Simulation summary

Within DFT-r2SCAN, a Ga atom (neighbours O at 1.85, 1.86, 1.86 and 1.87 Å; nearest metal Ga at 3.11 Å; 1.67 Å from the defect) at an O vacancy (charge +1; the missing O was bonded to 2 Ga and 1 Zn; nearest metals Ga at 1.7 Å, Ga at 2.5 Å, Zn at 2.8 Å, Ga at 3.4 Å and Ga at 3.6 Å) in amorphous oxide of Ga and Zn in the atomic ratio 5:1 (remark: not checked against measurements; a learned potential made the glass; it may ionize in a larger cell; this method's Ga and In couplings were 30 to 70% too small in two measured radicals; the isotropic part lacks core polarization; this form is never the stable one in HSE06) is found to have a ⁶⁹Ga Fermi-contact hyperfine constant of 257 MHz, a smallest-magnitude principal component of the ⁶⁹Ga HFC tensor of 252 MHz, a ⁶⁹Ga HFC tensor principal value of intermediate magnitude of 252 MHz and a principal ⁶⁹Ga hyperfine coupling constant of largest magnitude of 267 MHz.
A Ga atom (neighbours O at 1.82, 1.86, 1.86 and 1.86 Å; nearest metal Zn at 2.97 Å; 4.38 Å from the defect) at an O vacancy (charge +1; the missing O was bonded to 2 In and 1 Zn; nearest metals Zn at 1.9 Å, In at 2.2 Å, In at 2.5 Å, Zn at 2.8 Å and Zn at 3.1 Å) in amorphous phase of InGaZnO₄ (270 K/ps quench) was studied in LAK on r2SCAN geometries (remark: not checked against measurements; a learned potential made the glass; the isotropic part lacks core polarization; this form is never the stable one in HSE06), where its ⁶⁹Ga Fermi-contact hyperfine constant equals 37.4 MHz, its smallest-magnitude principal component of the ⁶⁹Ga HFC tensor equals 34.7 MHz, its ⁶⁹Ga HFC tensor principal value of intermediate magnitude equals 35.3 MHz and its principal ⁶⁹Ga hyperfine coupling constant of largest magnitude equals 42.2 MHz.
A Ga atom (neighbours O at 1.90, 1.94, 1.95, 1.97 and 1.98 Å; nearest metal Ga at 2.76 Å; 4.47 Å from the defect) at an O vacancy (charge +1; the missing O was bonded to 3 Ga; nearest metals Ga at 1.9 Å, Ga at 2.3 Å, Ga at 2.9 Å, Ga at 3.2 Å and Ga at 3.5 Å) in Ga₂O₃ (amorphous) was studied in DFT-r2SCAN (remark: not checked against measurements; a learned potential made the glass; this method's Ga and In couplings were 30 to 70% too small in two measured radicals; the isotropic part lacks core polarization; this form is never the stable one in HSE06), where its ⁶⁹Ga Fermi-contact hyperfine constant equals 24.8 MHz, its smallest-magnitude principal component of the ⁶⁹Ga HFC tensor equals 24.3 MHz, its ⁶⁹Ga HFC tensor principal value of intermediate magnitude equals 24.6 MHz and its principal ⁶⁹Ga hyperfine coupling constant of largest magnitude equals 25.7 MHz.